Computed values

Nb2Si (I4/mcm, No. 140), keeping the Mo2Si lattice / DFT (LDA) / density of states within about 0.2 eV of the Fermi level: 0.694 states/eV per atom
HfSe2 (R-3m, No. 166), keeping the TiSe2 lattice / DFT (LDA) / density of states within about 0.2 eV of the Fermi level: 0.184 states/eV per atom / mean Fermi velocity: 5.073 10⁵ m/s
PtGe2 (Pnnm, No. 58), keeping the PtSi2 lattice / r2SCAN+D3(BJ)+SOC / density of states within about 0.2 eV of the Fermi level: 0.288 states/eV per atom
PtPdW (Cmcm, No. 63) / r2SCAN-L / density of states within about 0.2 eV of the Fermi level: 0.648 states/eV per atom
V4GePN2 (P-6m2, No. 187) / r2SCAN+rVV10 / density of states within about 0.2 eV of the Fermi level: 0.660 states/eV per atom
WRuCu2 (I-4m2) / TASK / density of states within about 0.2 eV of the Fermi level: 0.432 states/eV per atom / mean Fermi velocity: 3.371 10⁵ m/s
SnTaTiSe6 (P3m1, No. 156) / DFT (LDA) / density of states within about 0.2 eV of the Fermi level: 0.370 states/eV per atom
CuIrBa2 (R3m, No. 160) / DFT-PBEsol / density of states within about 0.2 eV of the Fermi level: 0.456 states/eV per atom / mean Fermi velocity: 2.977 10⁵ m/s / shear modulus (Hill average): 8.35 GPa / Young's modulus (Hill average): 22.42 GPa / elastic constant C11: 71.50 GPa / elastic constant C12: 35.29 GPa
Re2VNb (Fm-3m, No. 225) / DFT-PBEsol / density of states within about 0.2 eV of the Fermi level: 0.402 states/eV per atom / mean Fermi velocity: 3.896 10⁵ m/s / shear modulus (Hill average): 142.1 GPa / Young's modulus (Hill average): 366.7 GPa / elastic constant C11: 521.8 GPa / elastic constant C12: 175.7 GPa
AlAg3 (I4/mmm, No. 139) / SCAN / density of states within about 0.2 eV of the Fermi level: 0.300 states/eV per atom / mean Fermi velocity: 11.91 10⁵ m/s
CuLuSi (P63mc, No. 186), biaxial ε∥ = +2%, (0001) plane / WC / density of states within about 0.2 eV of the Fermi level: 0.167 states/eV per atom / energy relative to the unstrained cell: 9.507 meV/atom / mean in-plane stress, positive in tension: 4.436 GPa
ScZrCoZn (P4mm) / DFT (LDA) / density of states within about 0.2 eV of the Fermi level: 0.987 states/eV per atom / mean Fermi velocity: 2.560 10⁵ m/s / largest spin moment on one atom: 0.000 μB
beta-W-type InNb3, under 6 GPa / WC / density of states within about 0.2 eV of the Fermi level: 1.539 states/eV per atom
SnPb (P-6m2, No. 187) / HLE17 / density of states within about 0.2 eV of the Fermi level: 0.146 states/eV per atom
Nb2Zr2CO3 (Cmmm, No. 65), keeping the Zr2Nb2CN3 lattice / DFT-r2SCAN / density of states within about 0.2 eV of the Fermi level: 0.437 states/eV per atom
MgGa2ZnBa (I-4m2, No. 119) / DFT (LDA) / density of states within about 0.2 eV of the Fermi level: 0.444 states/eV per atom
NiPtRu4 (Cmmm, No. 65) / DFT-r2SCAN / density of states within about 0.2 eV of the Fermi level: 0.955 states/eV per atom / shear modulus (Hill average): 160.3 GPa / Young's modulus (Hill average): 406.1 GPa / Poisson's ratio (Hill average): 0.266 / longitudinal speed of sound in a polycrystal: 6.090 km/s / transverse speed of sound in a polycrystal: 3.438 km/s
CdCu3 (Pm-3m, No. 221) / DFT-HSE06 / density of states within about 0.2 eV of the Fermi level: 0.259 states/eV per atom
Mn4TiZr (F-43m, No. 216) / DFT (LDA) / density of states within about 0.2 eV of the Fermi level: 1.713 states/eV per atom / largest spin moment on one atom: 0.000 μB
ZrPdAuSn (F-43m) / vdW-DF3-opt1 / density of states within about 0.2 eV of the Fermi level: 0.409 states/eV per atom / mean Fermi velocity: 6.127 10⁵ m/s
MoWTa2 (Fm-3m, No. 225) / MS2 / density of states within about 0.2 eV of the Fermi level: 0.664 states/eV per atom / mean Fermi velocity: 7.175 10⁵ m/s
SrCuAg (P-6m2) / WC / density of states within about 0.2 eV of the Fermi level: 0.406 states/eV per atom
InLaSi2 (P-3m1, No. 164), biaxial ε∥ = -1.5%, (11-20) plane / DFT-PBEsol / density of states within about 0.2 eV of the Fermi level: 0.301 states/eV per atom / energy relative to the unstrained cell: 4.120 meV/atom / mean in-plane stress, positive in tension: -1.943 GPa
AlCuPdRh (F-43m, No. 216), under 12 GPa / WC / density of states within about 0.2 eV of the Fermi level: 0.265 states/eV per atom / mean Fermi velocity: 6.471 10⁵ m/s
RuTa3 (P4/mmm, No. 123) / HSE12s+SOC / density of states within about 0.2 eV of the Fermi level: 0.324 states/eV per atom / mean Fermi velocity: 6.626 10⁵ m/s
Sc2SiS (R-3m, No. 166) / TPSS / density of states within about 0.2 eV of the Fermi level: 0.316 states/eV per atom / mean Fermi velocity: 4.373 10⁵ m/s
Zn2V6C (Immm, No. 71), keeping the V6Al2C lattice / DFT-r2SCAN / density of states within about 0.2 eV of the Fermi level: 0.599 states/eV per atom
CaIrRh (Imma) / WC / density of states within about 0.2 eV of the Fermi level: 0.965 states/eV per atom
Al2Ag2Mg (C2/m, No. 12), biaxial ε∥ = +2.4%, (001) plane / r2SCAN+SOC / density of states within about 0.2 eV of the Fermi level: 0.228 states/eV per atom / mean in-plane stress, positive in tension: 2.487 GPa
Al2Sc6NO (Fm-3m, No. 225) / DFT-PBEsol / density of states within about 0.2 eV of the Fermi level: 0.530 states/eV per atom / shear modulus (Hill average): 85.55 GPa / Young's modulus (Hill average): 204.9 GPa / elastic constant C11: 229.1 GPa / elastic constant C12: 54.77 GPa / elastic constant C44: 84.48 GPa
Zn3Ni2Nb (P4/mmm, No. 123) / AM05 / density of states within about 0.2 eV of the Fermi level: 0.506 states/eV per atom
AlIn3Ca (I4mm, No. 107), under 2 GPa / DFT (LDA) / density of states within about 0.2 eV of the Fermi level: 0.269 states/eV per atom